Simulation summary

BAs (F-43m) with 3.12% of the As atoms replaced by S (1.1×10²¹ cm⁻³), periodic array of neutral dopants, at the undoped r2SCAN lattice, no spin-orbit coupling by TASK on r2SCAN geometries (remark: not checked against measurements) => EF − EC (rigid-band approximation, undoped host at the same electron concentration) 0.313 eV, rigid-band density of states at the Fermi level of the undoped host at the same electron concentration 6.2e+21 per eV per cm³
gaseous SOI2, name: diiodooxosulfur by binary-encounter-Bethe (BEB) theory on G0W0 levels//ωB97X-D3(BJ) (remark: not checked against measurements) => σ_ion (total, electron impact, 10 eV) 0.0662 Å², σ_ion (total, electron impact, 12 eV) 1.43 Å², σ_ion (total, electron impact, 15 eV) 3.94 Å², σ_ion (total, electron impact, 20 eV) 7.58 Å², σ_ion (total, electron impact, 30 eV) 12.1 Å², σ_ion (total, electron impact, 50 eV) 15.1 Å²
the reaction Cu(hfac)* → Cu(CF3C(O)CC(CF3)O)* + H* on Al/Cu-terminated η2-CuAl(001) (axes b < c < a), hfac: hexafluoroacetylacetonate by r2SCAN+rVV10//rev-vdW-DF2 (remark: this method puts whole depositions too far uphill) => reaction energy at infinite separation of the adsorbed species 1.26 eV
polar orthorhombic (Pca21) HfO2 with Y on 12.5% of the cation sites and compensating vacancies on 3.12% of the O sites, clamped to the polar phase's (001) plane at +2% biaxial strain, in its own lowest orientation, one quasi-random Hf28Y4O62 cell by HSE06 on r2SCAN+rVV10 geometries (remark: not checked against measurements) => energy relative to the polar o-phase (Pca2_1) film -12.5 meV per formula unit
aqueous oxidation of the Si-Ge bond of Si(OH)-Ge at a corner of a ten-atom cage cut from silicon and capped with H, as on a (111) face, with Si elsewhere (a cluster model of SiGe) by peracetic acid, 3 further explicit waters, etchant at 1 mol/L, multistep oxidation by ωB97M-V/C-PCM//B3LYP-D4 (remark: this method missed its lab check; the change with temperature is unreliable; ωB97M-V's barriers for Ge and SiGe are far above those from measured etch rates) => decadic logarithm of the Eyring–Polanyi rate per bond in s⁻¹ at 80 °C with etchant at 1 mol dm⁻³ -2.9
amorphous indium gallium zinc oxide with an atomic ratio of In:Ga:Zn = 2:3:1, O atom (bonded to 1 In and 2 Ga; 3.29 Å from the defect) at an O vacancy holding one H (charge +1; as H on metal; the missing O was bonded to 2 In and 2 Ga; nearest metals In at 2.1 Å, Ga at 2.2 Å, Ga at 2.4 Å, In at 2.5 Å and Zn at 2.9 Å) by HSE06 on r2SCAN geometries (remark: such values missed their lab check; a learned potential made the glass) => ¹⁷O QCC (C_Q) 5.77 MHz
initially bare W(110), then modified (added O: 14.2 per nm²), recoil ejection of O from the surface, kick along the outward normal to the O atom, which has 3 O-W bonds to the surface and is outermost, 0.85 nm² cell at 0 K by r2SCAN molecular dynamics (remark: this method missed its lab check on differences between elements' cohesive energies) => threshold recoil energy 7.03 eV, threshold recoil energy normalized to the frozen-atom removal energy 1.04
amorphous In-Ga oxide (In:Ga = 3:1), O atom (bonded to 2 In and 1 Ga; 3.90 Å from the defect) at interstitial H (charge -1; as a hydroxyl; nearest metals In at 2.3 Å, In at 2.4 Å, In at 2.7 Å, In at 2.9 Å and In at 2.9 Å) by LAK on r2SCAN geometries (remark: such values missed their lab check; a learned potential made the glass; metals trap two of the electrons, and in HSE06 such forms are almost never as stable as charge +1) => ¹⁷O QCC (C_Q) 4.18 MHz
wet-etch reaction in which aqueous OH⁻ breaks the Ge-Ge bond of germanium modeled as a Ge(GeH3)2F-GeH3 cluster, 3 further explicit waters, etchant at 1 mol/L, associative path by ωB97M-V/SMD//B3LYP-D4 (remark: this method missed its lab check) => free energy of the pre-reaction complex with respect to the isolated reactants at 25 °C 23.6 kJ/mol, free-energy difference at 25 °C (first intermediate, an adduct, minus separated reactants) -10.1 kJ/mol, relative free energy of the bond-cleaved second intermediate bearing a new group on its center (25 °C, sum of isolated reactants set to zero) 56.5 kJ/mol, G_rel of the 3rd TS (H transfer, T = 25 °C, zero at separated reactants) 83.7 kJ/mol, ΔG(separated reactants → product complex) at 25 °C 8.8 kJ/mol
Si0.5Ge0.5(100)-p(2×2) (clean, asymmetric-dimer model), N atom (in H6NSi2; bonded to 2 Si, and to Si of the surface) of reacted trisilylamine (split into SiH3 (on Ge) and H6NSi2 (on Si)), coverage 0.82 per nm² by r2SCAN on r2SCAN+rVV10 geometries (remark: one random arrangement of the alloy; other products may be lower) => initial-state Bader charge of N (no core hole) -2.31 e, atoms-in-molecules (AIM) charge on N with the core vacancy present and its charge counted -1.75 e, adsorbate Bader electron gain in the core-hole state (overstates charge transfer) 0.18
gas-phase abstraction Ru(η4-C4H6)(η6-C6H5Et) + F → Ru(cyclo[C(CHCH3)CHCHCHCHCH])(CH2CHCHCH2) + HF, PhEt: ethylbenzene by PBE0-D3(BJ)//ωB97X-D3(BJ) (remark: the same calculation in ωB97M-V missed its lab check on activation energies) => enthalpic barrier at 298 K from infinitely separated reactants along the doublet reaction path -179.4 kJ/mol
α-cristobalite SiO2(101) surface with 4.9 single silanol groups per nm², loss peak (mostly the O-H stretch of hydrogen-bonded OH bonded to Si) in the infrared difference spectrum (after less before, reacting groups only, field normal to the surface, 20 cm-1 line width) of the step O-Hf(C5H5)2Cl* + H2O → O-Hf(C5H5)2(OH)* + HCl (earlier: HfCp2Cl2 binds at O-H and loses Cl as HCl), 1.6 nm² cell by r2SCAN+rVV10 (remark: not checked against measurements; the product may have lower forms) => IIR lost per cell (one line of equal height) 160 km/mol
2H-WS2, (C_S + C_S) complex, 2H polytype, at the measured lattice, charge -2, D3h symmetry, atom: one of the defect's two C, with 1 C and 3 W as neighbours by DFT (r2SCAN) => highest local vibrational mode (LVM) frequency with only this atom allowed to move 718 cm^-1, middle principal Einstein frequency of the atom with the rest of the lattice held fixed 713 cm^-1, single-atom vibrational frequency in the softest direction with all other atoms frozen 569 cm^-1
MoN (space group Pnma), interstitial S, another low site, S takes a site of N and pushes that atom out, S next to 6 Mo and 7 N, host N displaced off the lattice sites, 0.08 Å from the nearest ideal N site by DFT (r2SCAN) => partial charge on sulfur from Bader analysis -1.05 e, S Bader volume 13.7 Å3
Ni on W's site beside a vacancy of Se in free-standing monolayer 2H-WSe2 by r2SCAN+rVV10 (remark: such values missed their lab check) => donor level (0/+1) above Ev 0.15 eV, donor level (0/+1) below Ec 1.55 eV, ε(+1/0) vs. vacuum -5.20 eV, acceptor level (-1/0) above Ev 1.12 eV, acceptor level (-1/0) below Ec 0.58 eV, ε(0/-1) vs. vacuum -4.23 eV
clean Mo(110), band of the wag of CH2 bonded to C and three Mo (one mode per cell) at the reacting site before the step Et* + H* → C2H6 (earlier: C2H6 dissociates at a bond to H), 1.1 nm² cell by rev-vdW-DF2 (remark: not checked against measurements) => infrared band strength per cell for out-of-plane polarisation 1.7 km/mol
pristine (100) facet of TiN, one impact of a neutral 25 eV Cl atom, incident along the normal, aimed at a point 0.1 Å from the highest Ti atom, on a line that passes 0.10 Å from Ti 0.2 Å below the top and 0.10 Å from N 2.2 Å below the top, slab at 0 K, at the moment of the greatest force on the projectile by RPBE on r2SCAN geometries (remark: not checked against measurements; one trajectory, not a mean) => relative potential energy (reference: substrate at rest, projectile far from the surface) 17.13 eV
gas-phase ligand-exchange reaction WH2(O)Cl2 + SiH4 → WH3(O)Cl + SiH3Cl by transition-state theory with Eckart tunneling on CCSD(T)//ωB97X-D3(BJ) (ωB97X-V for some structures) (remark: not checked against measurements; its basis overbinds saddles with such heavy atoms, so the barrier is probably too low) => log10 k at 100 °C (high-pressure limit, k in cm³ molecule⁻¹ s⁻¹) -24.4, log10 k at 200 °C (high-pressure limit, k in cm³ molecule⁻¹ s⁻¹) -22.1, log10 k at 300 °C (high-pressure limit, k in cm³ molecule⁻¹ s⁻¹) -20.5, log10 k at 400 °C (high-pressure limit, k in cm³ molecule⁻¹ s⁻¹) -19.5
zinc-blende GaP (space group F-43m), O on P's site next to Te on P's site, charge +1, spin 1/2, about C1 symmetry, nucleus: P with 4 Ga at 2.34 to 2.36 Å, 2.36 Å from the atom with the most spin by DD-PBE0 on HSE06 geometries (remark: this charge is never the stable one) => Voronoi spin population of the atom 0.050 electrons
amorphous gallium zinc oxide with an atomic Ga:Zn ratio of 1:2, Zn atom (with a share of the trapped electrons; neighbours O at 2.01 and 2.05 Å; nearest metal Zn at 2.43 Å; 2.66 Å from the defect) at interstitial H (charge -1; as a hydroxyl; nearest metals Ga at 2.5 Å, Zn at 2.6 Å, Ga at 2.7 Å, Zn at 2.7 Å and Zn at 2.7 Å) by r2SCAN ΔSCF (remark: not checked against measurements; a learned potential made the glass; metals trap two of the electrons, and in HSE06 such forms are almost never as stable as charge +1; without the cell's charged background, about 0.2 eV higher per unit of positive charge) => zinc 2p core-level binding energy minus its mean value in the film without defects -0.20 eV
β-Si3N4(0001), surface coverage 6.0 NH2 nm⁻² and 6.0 NH nm⁻², reaction N-SiHCl2* + NH2 → N-SiHCl(NH2)* + Cl (ligand's substitution by a radical; following N-H* + SiHCl3 → N-SiHCl2* + HCl; the grafted Si is bonded to one NH of the surface), 1.50 nm² cell by r2SCAN+rVV10 (remark: not checked against measurements) => E_rxn (separated products vs. separated reactants) 0.23 eV, energy of the adsorbed products relative to the separated reactants, before desorption -1.03 eV, desorption energy E_des (gaseous product) 1.26 eV
amorphous indium gallium zinc oxide with an atomic ratio of In:Ga:Zn = 2:1:2, O atom (bonded to 3 In and 1 Zn; 2.99 Å from the defect) at interstitial H (charge -1; as a hydroxyl; nearest metals Zn at 2.4 Å, In at 2.5 Å, Zn at 2.7 Å, In at 2.9 Å and In at 3.0 Å) by LAK on r2SCAN geometries (remark: such values missed their lab check; a learned potential made the glass; it may ionize in a larger cell; metals trap two of the electrons, and in HSE06 such forms are almost never as stable as charge +1) => ¹⁷O QCC (C_Q) 1.61 MHz
amorphous indium gallium oxide with an atomic In:Ga ratio of 1:5, Ga atom (bonded to 6 O; 3.51 Å from the defect) at interstitial H (charge -1; as a hydroxyl; nearest metals Ga at 2.5 Å, Ga at 2.5 Å, Ga at 2.6 Å, Ga at 2.6 Å and Ga at 3.0 Å) by DFT (r2SCAN) (remark: such values missed their lab check; a learned potential made the glass; metals trap two of the electrons, and in HSE06 such forms are almost never as stable as charge +1) => quadrupole interaction constant C_Q of the ⁷¹Ga nucleus -28.3 MHz, asymmetry parameter of the nuclear quadrupole interaction 0.07
the fourth intermediate in the aqueous cleavage of the Si-N bond of Si(NH2)2-NH in the ring Si(NH2)2NH(SiH2NH)3 (a cluster model of silicon nitride) by water (helped by H3PO4), 3 further explicit waters, etchant at 1 mol/L, associative path; at this point: adduct by B3LYP-D4/C-PCM => interatomic distance r(Si-N) for the bond to the departing group 1.830 angstrom
clean anatase TiO2(101) surface, N atom (bonded to 2 H and C, and to Ti of the surface) of intact adsorbed aniline, coverage 0.86 per nm² by r2SCAN on r2SCAN+rVV10 geometries => initial-state Bader charge of N (no core hole) -1.30 e, atoms-in-molecules (AIM) charge on N with the core vacancy present and its charge counted -1.28 e, adsorbate Bader electron gain in the core-hole state (overstates charge transfer) 0.15
bare tetragonal W2N(001), of the β-Mo2N type, ordered monolayer of the phosphonic acid C6H7O3P (R-PO(OH)2 → RPO3H* + ½ H2, R = phenyl), 3.64 molecules per nm², 2 per cell by rev-vdW-DF2 (remark: this kind of calculation missed its lab check; such tilts were far too large) => average tilt of the tails away from the perpendicular to the surface 26.5 degrees
amorphous indium gallium zinc oxide with an atomic ratio of In:Ga:Zn = 3:2:1, O atom (bonded to 1 In, 1 Ga and 1 Zn; 2.82 Å from the defect) at interstitial H (charge -1; as H on metal; nearest metals In at 1.8 Å, In at 1.9 Å, In at 2.7 Å, In at 3.0 Å and Zn at 3.2 Å) by DFT (r2SCAN) (remark: not checked against measurements; a learned potential made the glass; usually not the lowest form at this charge; without the cell's charged background, about 0.2 eV higher per unit of positive charge; with the core hole its sign may differ) => O 1s binding energy shift in the initial-state approximation, relative to the O mean in the pristine film -0.31 eV, ΔEB(O 1s, initial state) with respect to the same site in the defect-free cell -0.03 eV
initially bare ZrN(100), after adsorbing 9.5 H per nm², 0.84 nm² cell by r2SCAN+rVV10 => mean Bader charge of added H bonded to 2 Zr -0.53 e, ⟨d(H–Zr)⟩ for added H bonded to 2 Zr 2.086 angstrom
α-Al2O3, (Hf_Al + Vac_Al) complex, charge -1, spin 1/2, about C1 symmetry, nucleus: Al with 6 O at 1.88 to 1.94 Å, part of the defect, 3.66 Å from the atom with the most spin by hybrid DFT (HSE06) => ²⁷Al quadrupolar coupling constant 4.03 MHz, nuclear quadrupole coupling asymmetry η 0.37, Voronoi spin population of the atom 0.000 electrons
amorphous indium gallium zinc oxide with an atomic ratio of In:Ga:Zn = 3:1:2, O atom (bonded to 1 In, 1 Ga and 2 Zn; 3.32 Å from the defect) at an O vacancy holding one H (charge +1; as H on metal; the missing O was bonded to 1 In and 2 Zn; nearest metals Zn at 1.9 Å, Zn at 2.0 Å, In at 2.1 Å, In at 3.3 Å and Ga at 3.4 Å) by DFT (r2SCAN) (remark: not checked against measurements; a learned potential made the glass; without the cell's charged background, about 0.2 eV higher per unit of positive charge; with the core hole its sign may differ) => O 1s binding energy shift in the initial-state approximation, relative to the O mean in the pristine film 0.57 eV, ΔEB(O 1s, initial state) with respect to the same site in the defect-free cell 0.14 eV
amorphous indium zinc oxide with an atomic In:Zn ratio of 2:1, In atom (bonded to 5 O; 3.70 Å from the defect) at an O vacancy (charge +2; the missing O was bonded to 3 In and 1 Zn; nearest metals In at 2.3 Å, In at 2.3 Å, In at 2.6 Å, Zn at 2.7 Å and In at 3.3 Å) by LAK on r2SCAN geometries (remark: such values missed their lab check, which had only other elements; a learned potential made the glass; includes a lasting rearrangement of the glass) => C_Q(¹¹⁵In) 197 MHz
amorphous indium gallium oxide with an atomic In:Ga ratio of 2:1, O atom (neighbours Ga at 1.88 Å (which has 4 O), In at 2.09 Å (5 O), In at 2.13 Å (5 O); 2.59 Å from the defect) at an O vacancy (charge +2; the missing O was bonded to 4 In; nearest metals In at 2.1 Å, In at 2.2 Å, In at 2.4 Å, In at 2.7 Å and In at 3.2 Å) by r2SCAN with half a core hole (remark: such values missed their lab check; a learned potential made the glass) => change in oxygen K-edge X-ray absorption onset energy from that of the same atom without the defect -0.50 eV, shift of the intensity-weighted mean energy of the O K-edge absorption vs. the same atom with the defect absent 0.15 eV